* CsFeF6 (R-3): vdW-DF-cx (remark: doubtful) direction-averaged hole mass m_h (harmonic mean) 5.545 mₑ
* monoclinic C4H9NO4Se (Pc, No. 7), at p = 3 GPa: rVV10 (remark: doubtful: the cell isn't fully relaxed) direction-averaged hole mass m_h (harmonic mean) 1.550 mₑ
* monoclinic C2H6Se6 (P2_1/c, No. 14): r2SCAN+D3(BJ) direction-averaged hole mass m_h (harmonic mean) 1.983 mₑ
* chalcopyrite MgGeAs2, at p = 2 GPa: GLLB-SC direction-averaged hole mass m_h (harmonic mean) 0.228 mₑ
* monoclinic SrAuO2 (C2/m, No. 12), ε_[010] = -1%, uniaxial: DFT (r2SCAN) (remark: doubtful) direction-averaged hole mass m_h (harmonic mean) 1.437 mₑ
* triclinic CF5NS2 (P-1, No. 2): HSE06+D3 (remark: doubtful: two programs disagree under rev-vdW-DF2) direction-averaged hole mass m_h (harmonic mean) 6.456 mₑ
* monoclinic ordered Sc2S0.5Se0.5Te2 (Cm, No. 8): MS1 direction-averaged hole mass m_h (harmonic mean) 0.316 mₑ
* SnS2, 2D sheet, biaxial in-plane strain ε = +1.2%: GLLB-SC direction-averaged hole mass m_h (harmonic mean) 0.530 mₑ
* monoclinic Rb2TeBr2Cl2I2 (C2/m, No. 12), ε_[010] = -4.5%, uniaxial: GLLB-SC direction-averaged hole mass m_h (harmonic mean) 1.644 mₑ
* tetragonal B5PAs2Sb2 (I-4m2, No. 119): DFT (r2SCAN) direction-averaged hole mass m_h (harmonic mean) 0.220 mₑ, Voigt–Reuss–Hill shear modulus 117.4 GPa, Hill Young's modulus E_H 269.7 GPa, elastic stiffness coefficient c11 297.4 GPa, elastic stiffness coefficient c12 19.30 GPa
* triclinic C18H12N4 (P-1, No. 2), at p = 0.5 GPa: r2SCAN+D3(BJ) (remark: doubtful) direction-averaged hole mass m_h (harmonic mean) 0.687 mₑ
* CdGa2AsPO7 (R3): DFT (PBEsol) (remark: doubtful) direction-averaged hole mass m_h (harmonic mean) 6.223 mₑ